crystal & system & theory & remark & result \\
\hline
reaction RuO(PhEt)* → RuO* + PhEt* on Ru(10-11) & PhEt: ethylbenzene & harmonic transition-state theory on r²SCAN+rVV10//rev-vdW-DF2 & the same calculation in rev-vdW-DF2 missed its lab check on barriers & log10 of the forward rate constant in s⁻¹ (200 °C) 9.2; log10 of the forward rate constant in s⁻¹ (300 °C) 9.9; log10 of the forward rate constant in s⁻¹ (400 °C) 10.3; log10 of the backward rate constant in s⁻¹ (300 °C, per site at unit coverages) 7.3 \\
interstitial B at the Σ5 (310)[001] symmetric tilt grain boundary in bcc Mo & one B atom per 0.31 nm² of boundary, pulled along its normal at 0 K with the lateral lattice held, 52-site bicrystal 5.2 Å across at its narrowest with boundaries 13 Å apart, strain counted from the clean bicrystal's length, tension positive & r²SCAN & - & normal stress (at 0% strain) -4.2 GPa; normal stress (at 3% strain) 8.4 GPa; normal stress (at 6% strain) 18.6 GPa; normal stress (at 9% strain) 26.3 GPa; normal stress (at 12% strain) 29.3 GPa; normal stress (at 15% strain) 31.4 GPa \\